Computed values

When a (11-20) slab of MgIr2Zn6 (space group R-3m, #166) (slab thickness = 14.6 Å) is calculated with HSE06 (remark: doubtful: it includes the strain energy of another functional's geometry), the surface energy is 1.0 J/m².
We ran PBEsol on substitutional Ag on the Pd site (Ag_Pd) in ScPdAuCu (space group I-4m2, #119) (1/8 substitution) and found that its density of states within about 0.4 eV of the Fermi level is 0.370 states/eV per atom.
When a (100) slab of CsGdTe4 (space group P4/nbm, #125) (slab thickness = 13.5 Å) is calculated with HSE06, the electron affinity is 3.3 eV.
We ran r²SCAN on Cs6Ag3AuI2 (space group C2) (remark: doubtful) and found that its hole mass (harmonic mean over directions) is 1.138 m_e.